DFT results

compound, case, method, remark, initial-state chemical shift of the O 1s binding energy from its mean in the defect-free film [eV], initial-state O 1s core-level binding energy shift relative to the same atom in the defect-free structure [eV]
underdense amorphous InGaZnO4 of density 4.75 g/cm³, "O atom (neighbours Zn at 1.98 Å (which has 4 O), In at 2.10 Å (4 O), Zn at 2.11 Å (4 O), In at 2.17 Å (5 O); 2.49 Å from the defect) at an O vacancy (charge +2; the missing O was bonded to 1 In, 1 Ga and 1 Zn; nearest metals Ga at 2.1 Å, In at 2.5 Å, Zn at 2.5 Å, In at 3.3 Å and Ga at 3.4 Å)", r²SCAN, "not checked against measurements; a learned potential made the glass; without the cell's charged background, about 0.2 eV higher per unit of positive charge; with the core hole its sign may differ", 0.69, 0.88